DFT results

We ran r2SCAN+rVV10 on WOI$_4$ in P-1 and found that its computed bandgap is 0.00 eV.
We ran DFT-HSE06 on IrNiPb4 in P4/mmm and found that its near-Fermi-level density of states (DOS, window half-width ≈ 0.2 eV) is 0.387 states/eV per atom, its G$_{VRH}$ is 21.79 GPa, its Hill-averaged Young's modulus is 59.96 GPa, its c$_{11}$ is 108.2 GPa, its c$_{12}$ is 80.77 GPa and its c$_{13}$ is 54.02 GPa.
When the Ru-Al compound Ru$_5$Al in P-62m (on the lattice of Cu5Al) is calculated with DFT-r2SCAN, the ρ$_{ab}$ (phonon-limited, 300 K) is 29.42 μΩ-cm, the c-axis resistivity due to electron-phonon scattering at 300 K is 34.24 μΩ-cm, the electron-phonon coupling constant λ is 0.710 and the electronic mean free path ℓ at 300 K is 3.091 nm.
When Zn$_2$Sn$_2$As$_3$Sb in C2 (-0.8% biaxial strain in the (001) plane) is calculated with DFT-r2SCAN (remark: without LO-TO splitting), the highest optical phonon frequency at Γ is 234 cm-1.
We ran r2SCAN+rVV10 on the V-Au compound VAu$_3$ in P4/mmm (remark: not the ground state; doubtful) and found that its formation enthalpy is -0.01 eV per atom.
When CaCu$_2$SiTe$_4$ in I-42m is calculated with HSEsol (remark: doubtful: the cell is unstable against strain in DFT), the c$_{44}$ is 10.03 GPa, the Poisson's ratio from the Hill-averaged bulk and shear moduli is 0.403, the polycrystalline P-wave velocity is 3.416 km s⁻¹, the S-wave velocity of the polycrystalline material is 1.375 km s⁻¹ and the Debye temperature from elastic constants is 151.3 K.
When LaHfP2 in R-3m is calculated with DFT (LDA), the volume per atom is 20.9 Å³ per atom.
We ran DFT (LDA) on wurtzite MgSe in P6$_3$mc (+0.75% uniaxial strain along [1-100]) and found that its ΔE vs. the undeformed cell is 0.163 meV atom⁻¹ and its uniaxial stress σ (positive in tension) is 0.323 GPa.
We ran CAM-B3LYP on Pb$_5$S$_3$Se$_2$ in R-3m and found that its volume per atom is 28.5 Å³ per atom.
We ran DFT (LDA) on the Nb-Rh compound NbRh$_5$ in Cmmm (+1.2% biaxial strain in the (001) plane) and found that its near-Fermi-level density of states (DOS, window half-width ≈ 0.2 eV) is 0.873 states/eV per atom.
We ran MACE-MPA-0 (machine-learned potential) on yttrium ruthenium germanide (YRu$_2$Ge$_2$) in I4/mmm (on the lattice of CaRu2Ge2) (remark: without LO-TO splitting) and found that its highest optical phonon frequency at Γ is 255 cm-1.
We ran vdW-DF-C09 on YScO4 in Cm (at 9 GPa) and found that its volume per atom is 11.1 Å³ per atom.
We ran PET-OMAD-S (machine-learned potential) on the Cd-Ag-Bi compound CdAgBi in P6$_3$mc and found that its volume per atom is 24.7 Å³ per atom.
We ran SCAN on magnesium hydride (MgH$_2$) in Pnma (remark: doubtful: it includes the strain energy of another functional's geometry) and found that its E − E$_{rutile}$ is 92.17 meV atom⁻¹.
When NiSn2 in I4/mcm is calculated with SG4, the near-Fermi-level density of states (DOS, window half-width ≈ 0.4 eV) is 0.456 states/eV per atom.
We ran DFT-PBEsol on hafnium niobium aluminum carbide (HfNb$_2$AlC$_4$) in Pmmm and found that its formation enthalpy is -0.45 eV per atom.
When lonsdaleite Si (-3% biaxial strain in the (10-10) plane) is calculated with DFT-r2SCAN, the wavenumber of the lowest-lying optical phonon at the Brillouin zone centre (negative if imaginary) is 90.39 cm-1, the orientation-averaged phonon thermal conductivity at 300 K is 129.1 W/m·K, the basal-plane (⊥ c) lattice thermal conductivity at T = 300 K is 136.0 W/m·K, the c-axis lattice thermal conductivity at 300 K is 115.1 W/m·K and the average lattice thermal conductivity of the isotopically pure crystal at 300 K is 136.0 W/m·K. In the lab, unstrained Si (diamond, Fd-3m) shows a thermal conductivity of 1.57 W/(cm K), or 157 W/(m K), a thermal conductivity of 1.5 W/(cm K), or 150 W/(m K) and a thermal conductivity of 148 W/(m K).
When AlB$_3$N$_3$Sb in R3m (on the lattice of AlB3N3As) is calculated with DFT-PBEsol, the wavenumber of the lowest-lying optical phonon at the Brillouin zone centre (negative if imaginary) is 47.39 cm-1.
When Al$_5$PSb$_4$ in R3m is calculated with PET-OMAD-S (machine-learned potential), the formation enthalpy is -0.16 eV per atom.
When InAu$_2$AsS$_4$ in P1 is calculated with PET-OMat-S+D3(BJ) (machine-learned potential), the G$_{VRH}$ is 8.94 GPa, the Hill-averaged Young's modulus is 23.47 GPa, the Poisson's ratio from the Hill-averaged bulk and shear moduli is 0.313, the polycrystalline P-wave velocity is 2.297 km s⁻¹, the S-wave velocity of the polycrystalline material is 1.198 km s⁻¹ and the Debye temperature from elastic constants is 138.9 K.
We ran Stillinger-Weber (force field) on HgZn$_3$S$_3$Te in R3m (+1.6% uniaxial strain along [1-100]) and found that its ΔE vs. the undeformed cell is 1.453 meV atom⁻¹ and its uniaxial stress σ (positive in tension) is 1.304 GPa.
When sodium indium zirconium fluoride (NaInZrF$_6$) in P312 is calculated with PET-MAD-S 1.6 (machine-learned potential), the volume per atom is 18.6 Å³ per atom.
We ran DFT-PBEsol on magnesium zinc fluoride (MgZn$_2$F$_6$) in P-31m and found that its harmonic mean of the directional hole effective masses is 2.175 m_0, its G$_{VRH}$ is 41.23 GPa, its Hill-averaged Young's modulus is 108.6 GPa, its c$_{11}$ is 159.7 GPa and its c$_{12}$ is 82.10 GPa.
We ran DFT-PBEsol on NbTi$_5$C$_3$N$_3$ in P4mm and found that its bulk modulus K is 292 GPa.
We ran rVV10 on ScInSb2Se2Te4 in Pm and found that its formation enthalpy is -0.49 eV per atom.
We ran DFT-PBEsol on BeCdSeTe in Pmm2 (+1.5% biaxial strain in the (100) plane) and found that its wavenumber of the lowest-lying optical phonon at the Brillouin zone centre (negative if imaginary) is 65.06 cm-1.
We ran DFT-HSE06 on As2Te5 in Fdd2 and found that its electron band mass is 0.34 m_0.
We ran DFT-HSE06 on the Ba-Rh-Ir-Ga compound BaRhIrGa$_2$ in I-4m2 and found that its near-Fermi-level density of states (DOS, window half-width ≈ 0.2 eV) is 0.179 states/eV per atom.
We ran GLLB-SC on Mo3WO12 in Cm (at 6 GPa) and found that its computed E$_g$ (direct) is 2.609 eV.
When the Zn-Pd-Au compound ZnPdAu$_6$ in I4/mmm (on the lattice of CdPdAu6) is calculated with SCAN (remark: doubtful), the near-Fermi-level density of states (DOS, window half-width ≈ 0.2 eV) is 0.320 states/eV per atom.
When ZrMo2N3 in P-6m2 is calculated with DFT-PBEsol, the formation enthalpy is -0.81 eV per atom.
We ran mBEEF on KBC in P-6m2 and found that its electron band mass is 0.23 m_0.